{"compound": "La₄Mg₃", "space_group": "Cmmm", "system": "Cd dopant on a Mg site, 1 of 12 replaced", "method": "r2SCAN+SOC", "remark": "doubtful: it includes the strain energy of another functional's geometry", "energy of substitution [eV]": -0.57}
{"compound": "HfMo₂O₈ (hafnium molybdate)", "space_group": "P3̄m1", "system": "2D form, 2 layers thick", "method": "DFT-HSE06", "ionization energy [eV]": 10.01}
{"compound": "C₄Ta₃Ti₅", "space_group": "Cm", "system": "Si dopant on a C site (next to 2 Ta and 4 Ti), 1 of 8 replaced", "method": "DFT-HSE06", "remark": "doubtful: it includes the strain energy of another functional's geometry", "energy of substitution [eV]": 3.59}
{"compound": "BaLa2RuO6", "space_group": "R-3", "method": "DFT (LDA)", "highest spin magnetic moment among all atomic sites [Bohr magnetons]": 1.407}
{"compound": "NbS₄Te₄W₃", "space_group": "Pm", "method": "r2SCAN+rVV10", "density of electronic states g(E) within roughly 0.4 eV on either side of the Fermi level [states/eV per atom]": 0.372}
{"compound": "Al₆GaN₈Sc", "space_group": "Pm", "method": "DFT-r2SCAN", "lattice parameter along the a axis [Å]": 5.041, "unit-cell parameter b [Å]": 3.161, "c [Å]": 11.02}
{"compound": "CaCo₂Sn₂(101) surface", "space_group": "I4/mmm", "system": "11.7 Å thin film", "method": "DFT-r2SCAN", "workfunction [eV]": 4.19}
{"compound": "Au₅In₄Ni", "space_group": "P1̄", "system": "Ga dopant on an In site (next to 4 Au and 2 Ni), 1 of 12 replaced", "method": "SOGGA", "remark": "doubtful: it includes the strain energy of another functional's geometry", "energy of substitution [eV]": 0.03}
{"compound": "B19 MoRh(100) surface", "system": "13.1 Å thin film", "method": "DFT-r2SCAN", "density of electronic states g(E) within roughly 0.2 eV on either side of the Fermi level [states/eV per atom]": 0.776}
{"compound": "HfP2O6F2", "space_group": "P-3m1", "system": "sheet, 3 layers", "method": "r2SCAN+D3(BJ)-ATM", "theoretical VBM–CBM gap [eV]": 5.51}
{"compound": "S₆SeTeW₄", "space_group": "Pm", "method": "rev-vdW-DF2", "compression modulus [GPa]": 55}
{"compound": "tetragonal N₃Nb₄", "system": "Re dopant on a Nb site (5-fold site), 1 of 20 replaced", "method": "optB88-vdW", "density of electronic states g(E) within roughly 0.4 eV on either side of the Fermi level [states/eV per atom]": 0.388}